Compound & Symmetry & Functional & Computed E_g [eV] & measured \\
\hline
Mg2Cu3Zn & P6_3/mmc & PBEsol & 0.0 & - \\
BiNb5O4 & P4/mmm & r2SCAN & 0.0 & - \\
ScAl3C3 & P6_3/mmc & r2SCAN+rVV10 & 0.3 & - \\
Ca3Hf5N8 & R-3m & r2SCAN & 0.0 & - \\
YCuO3 & Pnma & r2SCAN+U+rVV10 & 0.6 & - \\
BaCaMgTe3 & Pnma & evGW0 & 3.2 & - \\
BiHgSbS4 & C2/m & DD-r2SCANH with spin-orbit coupling & 1.6 & - \\
Sn4WO11 & P-1 & r2SCAN & 2.4 & - \\
half-Heusler ZrCoBi & - & DD-r2SCANH with spin-orbit coupling & 1.3 & - \\
LiBaIrF6 & P-31c & HSE06 & 4.7 & - \\
WZ gallium arsenide & - & HSE06 & 1.4 & GaAs (phase not stated): band gap = 1.4 eV (direct, absorption edge) \\
GaAl3Te6 & P1 & HSE06 & 1.3 & - \\